We ran MEAM (force field) on MnFe2Ni3 (C2/m) (-1% biaxial strain in the (100) plane) and found that its strain-induced change in total energy is 1.813 meV atom⁻¹ and its mean in-plane stress σ<sub>∥</sub> (positive = tensile) is -2.525 GPa.

We ran PET-OMAD-S (machine-learned potential) on Co3RhAl4 (Im-3m) (-1.5% biaxial strain in the (110) plane) and found that its strain-induced change in total energy is 6.671 meV atom⁻¹ and its mean in-plane stress σ<sub>∥</sub> (positive = tensile) is -6.274 GPa.

When Al5 In1 P6 (Cm) (uniaxial [010] strain of -3%, laterally clamped) is calculated with GFN1-xTB (tight binding), the strain-induced change in total energy is 7.807 meV atom⁻¹ and the tension-positive uniaxial stress is -3.849 GPa.

We ran SevenNet-0 (machine-learned potential) on Ag1 In1 (P-6m2) (under uniaxial strain of +1% in the [11-20] direction) and found that its strain-induced change in total energy is 0.018 meV atom⁻¹ and its tension-positive uniaxial stress is 0.024 GPa.

We ran PET-OMat-S (machine-learned potential) on Ba1 Cd2 P2 (P-3m1) ((0001) plane strained biaxially by +0.8%) and found that its strain-induced change in total energy is 1.049 meV atom⁻¹ and its mean in-plane stress σ<sub>∥</sub> (positive = tensile) is 0.785 GPa.

We ran PBE on La2 O6 Pb1 Sn1 (R-3) (under uniaxial strain of -1.2% in the [11-20] direction) and found that its strain-induced change in total energy is 0.983 meV atom⁻¹ and its tension-positive uniaxial stress is -1.464 GPa.

When rutile GeO<sub>2</sub> (P4<sub>2</sub>/mnm) (uniaxial [110] strain of +1.5%, laterally clamped) is calculated with PET-OMat-S (machine-learned potential), the strain-induced change in total energy is 2.692 meV atom⁻¹ and the tension-positive uniaxial stress is 5.709 GPa.

When Rh1 Ru11 (Amm2) ((010) plane strained biaxially by +2.4%) is calculated with r2SCAN (remark: doubtful), the strain-induced change in total energy is 32.53 meV atom⁻¹.

We ran PET-OMAD-S (machine-learned potential) on Cd4 S3 Se1 (C2/m) ((001) plane strained biaxially by -0.5%) and found that its strain-induced change in total energy is 0.431 meV atom⁻¹ and its mean in-plane stress σ<sub>∥</sub> (positive = tensile) is -0.677 GPa.

We ran PET-MAD-S 1.6 (machine-learned potential) on N3 Nb1 Ta2 (P-62m) (under +1.5% shear between [1-100] and [11-20]) and found that its strain-induced change in total energy is 1.235 meV atom⁻¹ and its τ<sub>shear</sub> is 2.287 GPa.

When Cs4 I3 P1 Sn1 (P-6m2) (under uniaxial strain of +1% in the [0001] direction) is calculated with SevenNet-l3i5+D3(BJ) (machine-learned potential), the strain-induced change in total energy is 0.451 meV atom⁻¹ and the tension-positive uniaxial stress is 0.264 GPa.

When Mo1 S2 Se2 W1 (P3m1) (-4.5% biaxial strain in (0001), no Poisson relaxation) is calculated with PBE+D3(BJ), the strain-induced change in total energy is 67.97 meV atom⁻¹ and the mean in-plane stress σ<sub>∥</sub> (positive = tensile) is -14.42 GPa.